First-principles data

ordered Zn0.4Cd0.6Se0.1S0.1Te0.8 in P1 by HSE06 hybrid DFT (remark: doubtful: it includes the strain energy of another functional's geometry) -> energy relative to the composition-weighted average of Zn2Cd3SeTe4 and Zn2Cd3STe4 in their Cm forms 0.129 meV atom⁻¹